Formula	Symmetry	System	Functional	Surface energy [J/m²]
Cu3Au-type Pt$_3$Sn(111)	-	outermost layer Pt$_3$Sn, subsurface Pt$_3$Sn	DFT (r2SCAN)	1.37
pyrite-type manganese ditelluride(100)	-	outermost layer Te, subsurface Mn	r2SCAN+rVV10	0.43
NiHfF$_6$(210)	Fm$\bar{3}$m, cubic	outermost layer F (out of NiHfF$_4$), subsurface half a plane of F, NiHfF$_3$ (out of NiHfF$_4$) and 2 F	r2SCAN+U	0.65
Rb$_2$GeS$_3$(20$\bar{1}$)	C2/m, monoclinic	outermost layer Rb, subsurface S	r2SCAN+rVV10	0.28
Y5SbTe5	C2/m	(001) surface, ending in half a plane of Te over YTe	r2SCAN+rVV10	0.74
Gd$_3$ONSe$_2$(20$\bar{1}$)	C2/m, monoclinic	outermost layer O, subsurface Gd	DFT (r2SCAN)	0.56
ScAg2Al	Fm-3m	(100) surface, ending in half a plane of Ag over ScAl	DFT (r2SCAN)	1.47
AlTa$_2$O$_6$(001)	P4$_2$/mnm, tetragonal	outermost layer half a plane of AlO$_2$, subsurface TaO$_2$	DFT (r2SCAN)	1.63
SrSi$_6$(100)	Cmcm, orthorhombic	outermost layer SrSi$_6$, subsurface SrSi$_6$	DFT (r2SCAN)	0.84
RhSb(101)	Pnma, orthorhombic	outermost layer Sb, subsurface Rh$_2$Sb	DFT (r2SCAN)	0.97
Sc$_2$GeS(10$\bar{1}$4)	R$\bar{3}$m, rhombohedral	outermost layer Sc$_2$GeS, subsurface Sc$_2$GeS	DFT (r2SCAN)	0.76
Zr2Pd2GaBi	I-42d	(101) surface, ending in half a plane of Pd over ZrBi, Pd and ZrGa	DFT (r2SCAN)	1.49
Ca$_4$As$_2$S(100)	I$\bar{4}$2d, tetragonal	outermost layer half a plane of S, subsurface 2 Ca	DFT (r2SCAN)	0.72
Ga$_2$GeO$_5$(101)	Pnnm, orthorhombic	outermost layer O, subsurface O and GaGe	DFT (r2SCAN)	0.99
Sr5SeS4	C2/m	(101) surface, ending in Sr5SeS4 over Sr5SeS4	r2SCAN+rVV10	0.55
BaPb(010)	Cmcm, orthorhombic	outermost layer Ba, subsurface Pb	DFT (r2SCAN)	0.28
SnNb$_5$Se$_8$(201)	C2/m, monoclinic	outermost layer half a plane of Sn, subsurface Se	DFT (r2SCAN)	0.67
hexavanadium tridecaoxide (V$_6$O$_{13}$)	Fmmm, orthorhombic	(115) surface plane, outermost layer O (out of 5 O), subsurface 4 O (out of 5 O) and V	DFT (r2SCAN)	1.09
B19 VPt(100)	-	outermost layer VPt, subsurface VPt	DFT (r2SCAN)	2.27
Sn$_2$TeSe$_6$(20$\bar{1}$)	C2/m, monoclinic	outermost layer 3 Se, subsurface Sn$_2$Te	r2SCAN+rVV10	0.15
Ti$_6$O(2$\bar{1}$$\bar{1}$1)	P$\bar{3}$1m, trigonal	outermost layer 3 Ti, subsurface O	DFT (r2SCAN)	2.04
ilmenite-type MnSnO3	R-3	(0001) surface, ending in Mn over 3 O	r2SCAN+U	0.75
YbCuW$_2$O$_8$(011)	P2/c, monoclinic	outermost layer half a plane of O, subsurface CuO	DFT (r2SCAN)	0.84
beta-YDS(010)	-	outermost layer Y, subsurface 2 O	DFT (r2SCAN)	1.44